Calculated properties

* ordered AlP0.8As0.2 (space group No. 82), Te_As, substitution level 1/4: PBE lattice constant a 8.792 Å, lattice constant c 5.572 Å, mean distance from the doped site to its 4 nearest neighbours 2.697 Å, change in volume per atom 0.816 %
* PbGeC2 (space group P-4m2): PBEsol lattice constant a 3.444 Å, lattice constant c 4.963 Å